Relaxed structures from a DFT study of these cases:
- an O vacancy with added H near the interface of amorphous HfO2 on monolayer WS2
- an O vacancy near the interface of amorphous HfO2 on monolayer WS2

They can include metastable forms and reference structures, such as a clean host or a free molecule. Learned potentials proposed many of the starting structures, and made any amorphous part.

A periodic cell (H9Hf46O95S32W16, charge +2, net moment 1 μB), relaxed in HSE06+D3(BJ):
198
Lattice="12.6808 0 0 0 10.9819 0 0 0 19.6542" pbc="T T T"
S 7.698 1.392 1.536
S 9.312 4.118 1.538
S 7.698 6.879 1.526
S 10.899 6.865 1.511
S 9.305 9.644 1.538
S 12.499 9.648 1.523
S 1.388 1.399 1.588
S 4.534 1.403 1.575
S 10.907 1.393 1.563
S 2.958 4.134 1.604
S 6.111 4.133 1.557
S 12.502 4.122 1.56
S 1.394 6.88 1.552
S 4.526 6.897 1.585
S 2.975 9.644 1.558
S 6.116 9.641 1.565
W 10.908 8.704 3.05
W 2.967 0.476 3.132
W 6.128 0.481 3.114
W 9.29 0.484 3.081
W 12.479 0.464 3.117
W 4.55 3.225 3.137
W 7.714 3.223 3.085
W 10.896 3.231 3.106
W 2.963 5.975 3.134
W 6.132 5.97 3.102
W 9.294 5.966 3.062
W 12.48 5.966 3.087
W 1.384 8.715 3.091
W 4.548 8.723 3.123
W 7.71 8.707 3.079
W 1.381 3.224 3.153
S 7.718 1.402 4.646
S 10.856 1.389 4.637
S 9.296 4.152 4.634
S 7.729 6.885 4.631
S 10.867 6.877 4.597
S 9.316 9.602 4.584
S 12.474 9.598 4.619
S 1.389 1.369 4.692
S 4.552 1.389 4.683
S 6.154 4.146 4.657
S 2.976 4.156 4.704
S 12.46 4.163 4.666
S 1.367 6.893 4.657
S 4.564 6.889 4.67
S 2.955 9.618 4.669
S 6.15 9.626 4.664
H 2.094 1.061 6.211
H 11.282 7.95 6.681
H 8.958 10.024 6.704
H 8.917 3.467 7.157
O 12.064 7.852 7.229
O 11.804 10.72 7.201
O 11.938 2.549 7.364
H 6.206 5.474 7.446
O 9.054 10.698 7.381
Hf 10.576 1.188 7.494
O 6.704 6.299 7.556
O 3.406 6.597 7.637
O 8.833 2.865 7.91
O 5.226 3.965 7.874
O 4.25 9.87 7.908
O 1.25 4.879 7.992
O 1.876 9.918 7.974
O 5.104 1.188 8.242
O 2.613 2.728 8.206
Hf 3.426 4.716 8.233
Hf 3.035 0.654 8.365
O 11.059 4.919 8.442
Hf 12.517 6.194 8.376
Hf 12.647 9.535 8.498
Hf 3.167 8.275 8.605
O 7.483 8.96 8.581
Hf 6.544 2.683 8.677
Hf 0.601 3.006 8.71
Hf 5.97 10.31 8.808
O 1.13 7.724 9.007
O 7.459 0.741 9.239
O 0.95 1.098 9.294
Hf 7.121 7 9.296
O 10.447 0.677 9.409
Hf 9.089 9.996 9.435
O 9.076 6.38 9.474
O 5.159 7.917 9.537
O 10.699 8.798 9.467
O 7.417 4.431 9.623
Hf 9.549 4.363 9.693
O 3.614 5.173 10.188
O 3.157 0.246 10.312
O 11.269 3.151 10.444
O 12.24 6.42 10.395
O 0.43 9.752 10.489
O 5.935 2.549 10.554
O 1.042 3.731 10.556
O 2.954 8.189 10.702
O 5.79 10.546 10.745
O 8.45 8.503 10.9
O 8.64 2.689 10.962
Hf 10.171 7.289 10.992
O 6.381 6.205 11.13
Hf 0.83 7.91 11.209
Hf 1.181 0.551 11.259
Hf 10.338 1.569 11.285
Hf 4.489 6.897 11.278
O 8.883 10.935 11.298
Hf 7.106 1.064 11.418
O 10.284 5.26 11.423
Hf 6.761 4.169 11.636
Hf 12.244 4.644 11.745
Hf 2.784 3.999 11.751
Hf 4.056 10.217 11.87
O 1.483 5.563 12.075
O 11.627 8.163 12.126
O 12.067 0.824 12.219
O 2.028 2.156 12.339
O 4.852 4.212 12.417
O 5.114 8.542 12.437
O 2.123 10.276 12.524
Hf 8.275 9.298 12.793
O 4.622 0.648 13.005
O 6.919 2.429 13.021
O 9.292 7.388 13.03
O 8.16 4.707 13.058
O 1.494 7.932 13.069
O 3.736 6.514 13.183
O 7.138 10.872 13.165
O 9.822 1.732 13.262
O 12.385 3.561 13.408
O 9.975 9.837 13.523
O 12.19 6.146 13.738
O 2.72 4.107 13.796
Hf 1.754 6.14 14.102
Hf 11.061 7.965 14.102
Hf 11.164 0.401 14.162
Hf 1.361 2.553 14.286
Hf 8.564 3.051 14.298
O 6.019 5.973 14.266
Hf 5.016 7.759 14.339
Hf 8.061 6.308 14.443
O 7.173 8.327 14.378
Hf 1.611 9.482 14.43
Hf 5.929 0.926 14.463
Hf 4.633 4.522 14.544
O 12.257 9.636 14.514
O 1.758 0.534 14.777
O 3.554 9.09 14.878
O 4.779 2.514 15.167
O 10.014 6.212 15.19
Hf 11.572 4.81 15.282
O 12.457 1.742 15.402
O 0.935 4.582 15.434
O 1.28 7.59 15.439
O 7.541 1.823 15.535
O 10.217 3.282 15.466
O 7.84 4.556 15.544
O 3.427 5.892 15.549
O 5.714 10.336 15.665
O 10.19 0.56 15.837
O 10.001 8.726 15.901
O 2.266 2.6 16.199
O 5.248 7.847 16.376
O 7.855 6.975 16.503
O 5.287 4.525 16.64
O 11.986 6.508 16.558
Hf 7.053 8.931 16.609
O 1.651 9.671 16.719
Hf 1.297 0.711 16.819
Hf 3.894 9.506 16.891
Hf 11.235 2.083 17.092
Hf 4.247 2.456 17.15
O 11.818 4.062 17.243
Hf 10.174 7.141 17.17
O 8.087 10.544 17.152
Hf 0.822 7.737 17.339
O 3.354 0.538 17.371
Hf 1.222 3.994 17.392
Hf 7.215 5.096 17.363
Hf 10.258 10.198 17.387
O 12.066 0.133 17.466
Hf 7.763 1.576 17.515
Hf 3.801 5.993 17.525
O 5.827 1.577 17.947
O 1.641 5.932 17.941
O 3.074 7.917 17.859
O 11.616 8.48 17.996
O 0.553 2.208 18.086
O 3.262 4.001 18.104
O 9.741 1.276 18.225
O 7.835 3.455 18.153
O 5.654 9.493 18.162
O 9.156 5.688 18.274
O 8.974 8.553 18.289
H 5.827 10.377 18.511
O 5.684 6.103 18.554
H 9.531 4.904 18.684
H 5.853 6.864 19.114
H 8.868 8.441 19.235

A periodic cell (H9Hf46O95S32W16, net moment 1 μB), relaxed in HSE06+D3(BJ):
198
Lattice="12.6808 0 0 0 10.9819 0 0 0 19.6542" pbc="T T T"
S 7.687 1.445 1.528
S 6.107 4.182 1.539
S 9.3 4.171 1.536
S 12.471 4.172 1.542
S 1.373 6.929 1.526
S 7.692 6.931 1.516
S 10.881 6.916 1.508
S 2.96 9.696 1.534
S 6.108 9.7 1.547
S 9.292 9.696 1.533
S 12.483 9.695 1.504
S 1.365 1.446 1.556
S 10.887 1.449 1.566
S 4.521 1.451 1.552
S 2.944 4.184 1.565
S 4.514 6.954 1.559
W 10.905 8.758 3.038
W 2.943 0.532 3.1
W 6.11 0.533 3.095
W 9.268 0.538 3.077
W 12.47 0.508 3.095
W 1.366 3.272 3.112
W 4.531 3.277 3.1
W 7.702 3.278 3.074
W 10.875 3.286 3.101
W 2.946 6.019 3.095
W 6.113 6.021 3.077
W 9.28 6.013 3.058
W 12.466 6.014 3.069
W 1.368 8.763 3.063
W 4.537 8.78 3.094
W 7.685 8.759 3.062
S 1.355 1.432 4.647
S 4.53 1.447 4.649
S 10.852 1.433 4.635
S 7.693 1.455 4.632
S 6.128 4.199 4.627
S 9.278 4.203 4.628
S 12.46 4.208 4.64
S 1.363 6.939 4.623
S 4.541 6.941 4.631
S 7.705 6.937 4.609
S 10.863 6.935 4.583
S 9.3 9.647 4.565
S 12.473 9.647 4.601
S 2.941 9.672 4.633
S 6.128 9.681 4.641
S 2.96 4.197 4.656
H 9.008 10.123 6.661
H 11.381 7.424 6.782
H 8.987 3.409 7.138
H 2.372 2.017 7.321
O 11.866 10.67 7.29
O 12.059 2.56 7.435
H 6.273 5.435 7.415
O 12.153 7.51 7.353
O 9.123 10.765 7.369
Hf 10.682 1.204 7.522
O 6.671 6.298 7.591
O 1.573 4.698 7.651
O 3.581 6.629 7.664
O 5.275 3.871 7.812
O 8.938 2.831 7.915
O 4.25 9.816 7.886
O 1.873 9.798 8.011
O 5.079 1.111 8.29
Hf 3.574 4.756 8.3
Hf 3.061 0.501 8.422
O 11.003 5 8.374
Hf 12.604 9.285 8.407
Hf 0.956 2.907 8.518
O 7.516 8.985 8.512
Hf 0.072 5.848 8.567
Hf 6.552 2.603 8.681
Hf 3.211 8.228 8.666
Hf 5.943 10.222 8.868
O 1.257 7.523 9.085
O 7.44 0.685 9.247
O 1.094 1.096 9.303
Hf 7.169 7.055 9.279
O 10.416 0.731 9.433
O 9.067 6.406 9.448
O 10.675 8.834 9.413
Hf 9.077 10.052 9.404
O 2.935 3.147 9.549
O 7.455 4.354 9.58
Hf 9.585 4.391 9.622
O 5.253 8.069 9.593
O 0.54 4.269 9.945
O 3.673 5.496 10.197
O 3.157 0.135 10.358
O 0.402 9.704 10.365
O 5.92 2.528 10.547
O 12.171 6.539 10.457
O 11.092 3.187 10.615
O 3.026 8.255 10.782
O 5.759 10.554 10.802
Hf 10.183 7.337 10.95
O 8.425 8.522 10.865
O 8.528 2.63 11.044
O 6.461 6.196 11.088
Hf 1.14 0.484 11.228
Hf 0.839 7.944 11.198
Hf 10.276 1.554 11.334
Hf 4.586 6.944 11.317
O 8.841 10.914 11.314
O 10.227 5.334 11.393
Hf 7.077 1.056 11.453
Hf 2.94 3.945 11.486
Hf 6.828 4.143 11.585
Hf 12.158 4.679 11.703
Hf 4.036 10.153 11.915
O 1.502 5.361 11.999
O 1.786 2.264 12.1
O 11.609 8.244 12.138
O 12.02 0.744 12.201
O 4.869 4.223 12.304
O 5.216 8.563 12.503
O 2.049 10.201 12.497
Hf 8.242 9.273 12.782
O 9.259 7.377 13.007
O 1.489 7.846 13.047
O 4.534 0.604 13.082
O 6.844 2.414 13.066
O 8.18 4.658 13.06
O 3.745 6.524 13.155
O 7.116 10.853 13.194
O 9.792 1.676 13.312
O 12.293 3.545 13.386
O 9.934 9.808 13.537
O 12.162 6.111 13.643
O 2.79 3.982 13.694
Hf 1.79 6.043 14.008
Hf 11.032 7.926 14.077
Hf 11.162 0.344 14.158
Hf 1.318 2.568 14.166
O 6.017 5.929 14.201
Hf 8.529 3.002 14.314
Hf 8.05 6.268 14.426
Hf 5.022 7.716 14.36
O 7.174 8.289 14.411
Hf 1.592 9.412 14.408
Hf 5.903 0.87 14.486
Hf 4.641 4.444 14.479
O 12.239 9.568 14.537
O 1.692 0.51 14.675
O 3.554 9.073 14.839
O 4.787 2.475 15.162
Hf 11.559 4.761 15.2
O 9.997 6.161 15.152
O 0.939 4.531 15.329
O 12.434 1.737 15.36
O 1.339 7.503 15.388
O 10.184 3.255 15.471
O 7.807 4.517 15.534
O 3.434 5.805 15.485
O 7.523 1.768 15.564
O 5.701 10.269 15.688
O 10.181 0.515 15.827
O 9.958 8.681 15.894
O 2.255 2.562 16.117
O 11.984 6.501 16.449
O 5.229 7.775 16.379
O 7.846 6.918 16.5
O 5.284 4.495 16.601
Hf 7.058 8.871 16.631
O 1.641 9.641 16.644
Hf 1.278 0.693 16.728
Hf 3.887 9.479 16.864
Hf 11.222 2.059 17.059
Hf 4.228 2.425 17.124
Hf 10.179 7.095 17.142
O 11.832 4.048 17.169
O 8.075 10.493 17.166
O 3.334 0.503 17.307
Hf 1.224 3.953 17.309
Hf 0.829 7.693 17.27
O 12.069 0.1 17.415
Hf 7.205 5.049 17.363
Hf 10.258 10.16 17.378
Hf 7.742 1.525 17.542
Hf 3.8 5.957 17.469
O 3.049 7.883 17.803
O 5.796 1.551 17.931
O 1.634 5.889 17.858
O 11.62 8.432 17.947
O 0.547 2.181 18.017
O 7.833 3.409 18.143
O 3.244 3.967 18.051
O 9.744 1.234 18.202
O 9.16 5.642 18.243
O 5.632 9.402 18.161
O 8.982 8.501 18.282
O 5.657 6.026 18.535
H 5.814 10.236 18.608
H 9.52 4.898 18.733
H 5.791 6.666 19.238
H 8.878 8.385 19.229

A periodic cell (H8Hf46O96S32W16), relaxed in r2SCAN+rVV10:
198
Lattice="12.6808 0 0 0 10.9819 0 0 0 19.6542" pbc="T T T"
S 7.77 1.404 1.32
S 1.523 1.39 1.532
S 6.234 4.124 1.539
S 9.421 4.098 1.498
S 12.616 4.095 1.517
S 11.019 6.847 1.452
S 1.522 6.856 1.52
S 7.816 6.893 1.481
S 3.109 9.63 1.532
S 12.654 9.623 1.479
S 6.241 9.662 1.545
S 9.452 9.668 1.502
S 10.997 1.343 1.556
S 4.663 1.387 1.571
S 3.089 4.123 1.584
S 4.651 6.899 1.57
W 9.219 0.571 3.047
W 9.403 5.972 3.025
W 11.081 8.678 3.015
W 12.653 0.433 3.087
W 3.061 0.459 3.119
W 6.358 0.544 3.093
W 7.829 3.114 3.056
W 1.501 3.201 3.129
W 4.67 3.218 3.133
W 11.009 3.209 3.076
W 12.592 5.942 3.057
W 3.089 5.959 3.127
W 6.271 5.982 3.086
W 1.519 8.692 3.071
W 4.663 8.721 3.115
W 7.845 8.715 3.051
S 9.463 9.637 4.543
S 10.935 1.337 4.598
S 6.296 4.135 4.644
S 9.405 4.133 4.614
S 12.574 4.131 4.644
S 7.864 6.902 4.621
S 10.981 6.858 4.576
S 12.623 9.585 4.604
S 1.499 1.37 4.707
S 4.686 1.369 4.673
S 3.091 4.138 4.713
S 1.479 6.867 4.653
S 4.698 6.882 4.671
S 3.079 9.6 4.67
S 6.288 9.647 4.657
S 7.821 1.446 4.8
H 11.376 7.894 6.545
H 8.926 10.042 6.66
O 12.237 2.163 7.23
H 8.927 3.471 7.195
O 12.082 7.816 7.204
O 11.669 10.552 7.179
Hf 10.597 1.157 7.361
H 6.229 5.437 7.407
O 9.018 10.696 7.369
O 6.62 6.306 7.601
O 3.507 6.63 7.643
O 11.611 4.41 7.726
O 5.263 3.907 7.825
O 4.219 9.876 7.868
O 8.89 2.909 7.992
O 1.397 4.915 8.009
O 1.829 9.935 7.952
O 2.661 2.696 8.116
Hf 3.483 4.73 8.168
O 5.075 1.158 8.301
O 10.6 5.302 8.319
Hf 12.536 6.165 8.31
Hf 3.015 0.639 8.386
Hf 12.605 9.475 8.463
Hf 0.668 3.011 8.577
Hf 3.147 8.292 8.581
O 7.46 8.957 8.557
Hf 6.521 2.619 8.667
Hf 5.924 10.261 8.837
O 1.138 7.673 8.962
O 7.438 0.701 9.243
O 10.427 0.7 9.346
O 1.01 1.125 9.317
Hf 7.047 7.048 9.308
Hf 9.066 10.026 9.39
O 10.658 8.777 9.466
O 8.944 6.364 9.553
O 5.136 8.037 9.566
O 7.308 4.399 9.651
Hf 9.369 4.341 9.757
O 3.611 5.154 10.158
O 3.172 0.197 10.303
O 11.161 3.211 10.348
O 12.176 6.369 10.308
O 0.975 3.708 10.506
O 0.415 9.712 10.466
O 5.887 2.503 10.562
O 2.903 8.174 10.687
O 5.794 10.529 10.79
O 8.39 8.523 10.891
O 8.58 2.676 10.957
Hf 10.112 7.299 10.977
O 6.31 6.207 11.132
Hf 1.153 0.524 11.237
Hf 10.316 1.57 11.216
Hf 0.791 7.851 11.173
Hf 4.423 6.898 11.271
O 8.876 10.946 11.281
Hf 7.088 1.054 11.435
O 10.23 5.268 11.447
Hf 2.708 4.003 11.697
Hf 6.656 4.149 11.651
Hf 12.179 4.626 11.684
Hf 4.043 10.201 11.892
O 1.416 5.589 12.009
O 11.602 8.119 12.106
O 12.032 0.829 12.163
O 1.998 2.143 12.304
O 4.766 4.169 12.406
O 5.082 8.524 12.449
O 2.105 10.27 12.521
Hf 8.221 9.283 12.787
O 4.593 0.623 13.042
O 6.857 2.422 13.037
O 8.106 4.685 13.026
O 9.243 7.377 13.014
O 1.447 7.933 13.04
O 3.669 6.502 13.139
O 9.783 1.736 13.218
O 7.132 10.88 13.205
O 12.344 3.554 13.357
O 9.944 9.819 13.479
O 12.154 6.145 13.729
O 2.639 4.12 13.755
Hf 11.108 0.401 14.125
Hf 1.687 6.138 14.075
Hf 11.014 7.949 14.098
O 5.961 5.929 14.219
Hf 1.312 2.545 14.253
Hf 8.506 3.023 14.302
Hf 4.958 7.718 14.346
Hf 8.006 6.286 14.411
O 7.112 8.298 14.364
Hf 1.569 9.477 14.412
Hf 5.9 0.904 14.51
Hf 4.564 4.494 14.528
O 12.212 9.627 14.492
O 1.719 0.534 14.746
O 3.511 9.079 14.868
O 4.711 2.494 15.142
O 9.954 6.184 15.163
Hf 11.517 4.802 15.261
O 12.401 1.743 15.358
O 10.172 3.264 15.442
O 0.88 4.589 15.416
O 1.243 7.585 15.421
O 7.783 4.537 15.516
O 3.388 5.912 15.51
O 7.499 1.812 15.576
O 5.654 10.312 15.698
O 10.138 0.54 15.79
O 9.919 8.708 15.863
O 2.206 2.611 16.168
O 5.201 7.804 16.366
O 11.926 6.533 16.509
O 7.813 6.94 16.475
O 5.234 4.512 16.595
Hf 7.022 8.887 16.646
O 1.6 9.672 16.693
Hf 1.242 0.711 16.791
Hf 3.86 9.518 16.886
Hf 11.176 2.08 17.066
Hf 4.182 2.474 17.135
O 8.036 10.539 17.095
O 11.755 4.077 17.22
Hf 10.107 7.131 17.154
O 3.3 0.538 17.34
Hf 0.763 7.752 17.324
O 12.02 0.117 17.402
Hf 1.163 4.003 17.379
Hf 7.175 5.074 17.35
Hf 10.199 10.193 17.369
Hf 3.759 6.013 17.503
Hf 7.692 1.543 17.597
O 3.019 7.925 17.83
O 5.743 1.611 17.926
O 1.575 5.949 17.893
O 0.484 2.206 18.044
O 11.533 8.492 17.959
O 7.841 3.439 18.102
O 3.199 4.026 18.07
O 9.714 1.237 18.19
O 9.102 5.679 18.249
O 8.864 8.543 18.244
O 5.612 9.381 18.174
O 5.642 6.059 18.511
H 9.465 4.959 18.783
H 5.809 10.109 18.781
H 8.782 8.48 19.207
H 5.78 6.667 19.25
